Crystal & Space group & Theory & Remark & Mixing energy relative to Ge$_2$Sn$_2$STe$_3$ and Ge$_2$Sn$_2$SeTe$_3$ in the P4mm structure [meV per atom] \\
\hline
ordered Ge$_{0.5}$Sn$_{0.5}$Se$_{0.125}$S$_{0.125}$Te$_{0.75}$ & I4mm & GGA-PBEsol & doubtful: the cell and its end members may not have kept one structure & 0.597 \\